rock salt Al0.83Sc0.17N with compensating vacancies on 4.17% of the cation sites and compensating vacancies on 4.17% of the N sites, 0 GPa, Al$_{38}$Sc$_8$N$_{46}$ quasirandom supercell, single configuration by r2SCAN+rVV10 (remark: the same calculation in HSE06 missed its lab check) → calculated band gap (counting any defect levels) 1.82 eV
Gd,Ta co-doped antipolar orthorhombic Pbca ZrO$_2$ with 3.12% Gd and 3.12% Ta on the cation sites, 0 GPa, Zr$_{30}$GdTaO$_{64}$ quasirandom supercell, single configuration by r2SCAN+rVV10 (remark: not checked against measurements; 4f levels left out) → calculated band gap (counting any defect levels) 4.15 eV
tetragonal (P42/nmc) Hf$_{0.5}$Zr$_{0.5}$O$_2$ doped with 12.5 at.% Ce (cation basis), on a (001) polar-phase template at 0% epitaxial strain, in its own energetically favored orientation, one Hf$_{14}$Zr$_{14}$Ce$_4$O$_{64}$ quasirandom configuration by HSE06 on r2SCAN+rVV10 geometries (remark: not checked against measurements) → calculated band gap (counting any defect levels) 4.09 eV
wz-GaN:Be,Ge with 8.33% Be and 8.33% Ge as percentages of all cation sites, 0 GPa, Ga$_{40}$Be$_4$Ge$_4$N$_{48}$ quasirandom supercell, single configuration by hybrid DFT (HSE06) (remark: this method missed its lab check) → calculated band gap (counting any defect levels) 3.04 eV